DFT results

## hafnium(IV) sulfide, Ti_Hf center in a sheet, 11.1% Ti doping
r²SCAN results
ionization potential: 6.67 eV

## In7P2Sb5 [P1], neutral Sb vacancy (site 4 of 5), 28-atom cell, from the pure elements
vdW-DF3-opt1 results
remark: doubtful: it includes the strain energy of another functional's geometry
formation energy: 2.01 eV

## (10-10)-oriented Ga3N2P surface [No. 157], thickness t = 5.1 Å
GGA-PBEsol results
ionization potential: 5.65 eV

## scandium oxyiodide, ultrathin sheet
LDA results
E_vac − E_CBM: 4.16 eV

## HfTi4C5 [No. 12]
GGA-PBEsol results
enthalpy of formation: -0.91 eV/atom

## GdTl9Te6 [No. 87]
HSE results
calculated largest eigenvalue gap in the neighborhood of the Fermi level: 0.589 eV
calculated electronic gap between occupied and empty levels: 0.589 eV
maximum local spin moment: 7.081 Bohr magnetons

## TaRu3B [No. 221], Ru_B⁰ center, 40-atom cell, μi = μi(pure element)
BLYP results
remark: doubtful: it includes the strain energy of another functional's geometry
formation energy: 7.15 eV

## Ba3Au2Zn2As4 [No. 164], Mg_Au center, 1-in-6 replacement
SOGGA results
calculated electronic gap between occupied and empty levels: 0.000 eV

## Cs2SbOF5 [I4mm], (100) surface, 6.3 Å film
r²SCAN results
surface energy σ: 0.13 J/m2

## Ba2Mg4In3Ga [No. 21], Au_In center (4-fold site), 1-in-9 replacement
r²SCAN results
density of electronic states g(E) within roughly 0.4 eV on either side of the Fermi level: 0.555 states/eV per atom

## Ti2W4CN5 [No. 156], Va_N⁰ center (site 1 of 5), 48-atom cell, μi = μi(pure element)
r2SCAN+SOC results
remark: doubtful: it includes the strain energy of another functional's geometry
formation energy: 0.24 eV

## ZrTiZnSi [No. 22]
GGA-PBEsol results
atomic volume: 15.9 Å³ per atom

## Sr4O3 [No. 215]
r²SCAN results
G_Hill: 13.89 GPa
VRH Young's modulus: 37.73 GPa
C11: 53.04 GPa
C12: 40.20 GPa
C44: 23.12 GPa
Hill-averaged Poisson ratio: 0.359

## LaLuAl2O6 [No. 44], Va_Lu⁰ center, 40 atoms/cell
r2SCANh results
calculated largest eigenvalue gap in the neighborhood of the Fermi level: 5.119 eV
calculated electronic gap between occupied and empty levels: 0.446 eV
total magnetic moment per cell: 2.999 Bohr magnetons
maximum local spin moment: 0.554 Bohr magnetons

## TaVO5 [P4/n], (100) surface, 6.8 Å film
r²SCAN results
E_vac − E_CBM: 5.07 eV

## VCo2NiSi5 [P3m1], (11-20) surface, 5.6 Å film
GGA-PBEsol results
remark: doubtful: the cells may differ in a second way, such as a distortion that only some of them made, so their differences needn't come from the stated change
density of electronic states g(E) within roughly 0.2 eV on either side of the Fermi level: 0.676 states/eV per atom